Simulation summary

Task: estimate the transition-state theory on r²SCAN+rVV10 result for the reaction [C4H9S]* + MoCl5 → Cl* + [C4H9S]MoCl4 at a full inhibitor layer of butanethiol (bound by BuSH → C4H9S* + ½ H2; 6.1 per nm²) on pristine W(110) (1.48 nm² surface unit cell, gas-phase pressure of 10 Pa) (remark: not checked against measurements; each molecule is taken to wait as the bound ion; from a constrained structure, not a true saddle; the adsorbed precursor is ionized, so this holds only at about one per cell; the top may be a constrained point on the way into the layer; with estimated vibrations).
Answer: Arrhenius activation energy for reaction from the adsorbed state (400 °C) 2.69 eV, log10 of the attempt frequency for reaction from the adsorbed state in s⁻¹ at 400 °C 11.8 and log10(k/s⁻¹) from the adsorbed state at 400 °C -8.4

Task: estimate the transition-state theory on rev-vdW-DF2//r²SCAN+rVV10 result for the reaction [C2H5S2]* + MoCl5 → Cl* + [C2H5S2]MoCl4 at a full inhibitor layer of 1,2-ethanedithiol (bound by ethanedithiol + OH* → C2H5S2* + H2O; 2.7 per nm²) on amorphous Al2O3 with 7.2 OH per nm² (1.11 nm² cell, gas at 10 Pa) (remark: not checked against measurements; an unconfirmed saddle; one patch of a glass that a learned potential made; the slab has a lower form; with estimated vibrations).
Answer: Arrhenius activation energy for reaction from the adsorbed state (400 °C) 0.29 eV, log10(k/s⁻¹) from the adsorbed state at 400 °C 11.0, log10 of the rate constant of the reverse reaction in s⁻¹ at 400 °C 8.5 and log10 of the probability of reaction per gas-surface collision at 400 °C 0.0

Task: estimate the transition-state theory on optB88-vdW//r²SCAN+rVV10 result for the reaction Ru(EtCp)2 → C14H17Ru* + H* (by C-H scission; Ru(EtCp)2 = bis(ethylcyclopentadienyl)ruthenium) on pristine Cu(100) (1.01 nm² surface unit cell, gas-phase pressure of 10 Pa) (remark: r2SCAN+rVV10 missed its lab check on sticking probabilities; crowded by its periodic images).
Answer: Arrhenius activation energy for reaction from the adsorbed state (250 °C) 0.99 eV and log10(k/s⁻¹) from the adsorbed state at 250 °C 3.0

Task: estimate the transition-state theory on r²SCAN+rVV10 result for the reaction C4H12NSi* + H2O → C4H13NOSi + H* at a full inhibitor layer of bis(dimethylamino)dimethylsilane (bound by SiMe2(NMe2)2 + H* → SiC4H12N* + C2H7N; 2.0 per nm²) on model native oxide of Mo: a-MoO₃, 4.1 OH nm⁻² (1.46 nm² surface unit cell, gas-phase pressure of 10 Pa) (remark: this method missed its lab check on layers' densities and losses; from a constrained structure, not a true saddle; one patch of a glass that a learned potential made; with estimated vibrations).
Answer: Arrhenius activation energy for reaction from the adsorbed state (250 °C) 0.78 eV, log10 of the attempt frequency for reaction from the adsorbed state in s⁻¹ at 250 °C 15.3, log10(k/s⁻¹) from the adsorbed state at 250 °C 7.8 and log10 of the probability of reaction per gas-surface collision at 250 °C -6.0

Task: estimate the transition-state theory on optB88-vdW//r²SCAN+rVV10 result for the reaction Ru(tmm)(CO)3 → Ru(tmm)(CO)2* + CO* (Ru(tmm)(CO)3 = tricarbonyl(trimethylenemethane)ruthenium) at a full inhibitor layer of 1-octanethiol (bound by OctSH → C8H17S* + ½ H2; 5.7 per nm²), less one molecule per cell, on pristine Ru(0001) (1.57 nm² surface unit cell, gas-phase pressure of 10 Pa) (remark: not checked against measurements; from a constrained structure, not a true saddle; the inhibitors move aside, over an unknown barrier; the reference layer relaxed to a lower form; the top may be a constrained point on the way into the layer; with estimated vibrations).
Answer: Arrhenius activation energy for reaction from the adsorbed state (250 °C) 1.22 eV, log10(k/s⁻¹) from the adsorbed state at 250 °C 0.3, log10 of the rate constant of the reverse reaction in s⁻¹ at 250 °C -4.0 and log10 of the probability of reaction per gas-surface collision at 250 °C -13.8

Task: estimate the transition-state theory on ωB97M-V//r²SCAN+rVV10 result for the reaction Hf(NMe2)4 → HfC8H24N4(H)* (in which the surface's O-H bond parts, with what it took from the surface in brackets; Hf(NMe2)4 = tetrakis(dimethylamido)hafnium) at a full inhibitor layer of 1-hexyne (bound by BuCCH + OH* → C6H9* + H2O; 5.0 per nm²) on a-HfO₂ with an OH site density of 6.7 sites/nm² (1.19 nm² surface unit cell, gas-phase pressure of 10 Pa) (remark: not checked against measurements; a higher saddle may lie on the way; an unconfirmed saddle; one patch of a glass that a learned potential made; the inhibitors move aside, over an unknown barrier; with estimated vibrations).
Answer: Arrhenius activation energy for reaction from the adsorbed state (250 °C) 2.45 eV, log10(k/s⁻¹) from the adsorbed state at 250 °C -13.7 and log10 of forward reaction events per site per second at 250 °C, disregarding the reverse reaction -23.7

Task: estimate the transition-state theory on r²SCAN+rVV10 result for the reaction Mo(CO)6 → Mo(CO)5* + CO* at a full inhibitor layer of 1-hexyne (bound by BuCCH → C6H9* + ½ H2; 5.6 per nm²), less one molecule per cell, on clean TiN(100) (1.78 nm² surface unit cell, gas-phase pressure of 10 Pa) (remark: not checked against measurements; from a constrained structure, not a true saddle; with estimated vibrations).
Answer: Arrhenius activation energy for reaction from the adsorbed state (250 °C) 1.36 eV, log10 of the attempt frequency for reaction from the adsorbed state in s⁻¹ at 250 °C 10.6, log10(k/s⁻¹) from the adsorbed state at 250 °C -2.5, log10 of the rate constant of the reverse reaction in s⁻¹ at 250 °C 6.8 and log10 of forward reaction events per site per second at 250 °C, disregarding the reverse reaction -9.8

Q: What does transition-state theory on HSE06-D3(BJ)//r²SCAN+rVV10 give for the reaction [C6H5O]* + MoCl5 → Cl* + [C6H5O]MoCl4 at a full inhibitor layer of phenol (bound by phenol + OH* → C6H5O* + H2O; 4.1 per nm²) on a-SiO₂ with an OH site density of 4.1 sites/nm² (1.45 nm² surface unit cell, gas-phase pressure of 10 Pa) (remark: not checked against measurements; one patch of a glass that a learned potential made; the slab has a lower form; with estimated vibrations)?
A: The Arrhenius activation energy for reaction from the adsorbed state (400 °C) is 2.83 eV, the log10(k/s⁻¹) from the adsorbed state at 400 °C is -9.0, the log10 of the rate constant of the reverse reaction in s⁻¹ at 400 °C is -2.0 and the log10 of the probability of reaction per gas-surface collision at 400 °C is -20.8.